Simulation summary

oxygen interstitial close to the amorphous HfO<sub>2</sub>/amorphous InGa<sub>3</sub>Zn<sub>2</sub>O<sub>8</sub> interface, 0.2 Å into the amorphous InGa3Zn2O8 from interface 1, bonded to 1 Hf + 1 O + 1 Zn at charge 0, bonded to 1 Hf + 1 In + 1 Zn at charge -2
functional: HSE
remark: one site in one model; a metastable level; includes a wider rearrangement of the stack; the defect moves or rebonds away from this site; not converged with the cell's size; its depth differs with its charge; this method missed its lab check
transition level above valence band of amorphous InGa3Zn2O8 (-1/-2): 1.75 eV
transition level below conduction band of amorphous InGa3Zn2O8 (-1/-2): 1.11 eV
transition level above valence band of amorphous HfO2 (-1/-2): 1.20 eV
transition level below conduction band of amorphous HfO2 (-1/-2): 4.36 eV

O-site N with added H close to the a-Al<sub>2</sub>O<sub>3</sub>/a-InGa<sub>3</sub>Zn<sub>2</sub>O<sub>8</sub> interface, 6.3 Å into the amorphous InGa3Zn2O8 from interface 1
functional: HSE
remark: one site in one model; a metastable level; the glass itself may hold the carrier; includes a wider rearrangement of the stack; this method missed its lab check
transition level above valence band of amorphous InGa3Zn2O8 (+2/+1): 2.35 eV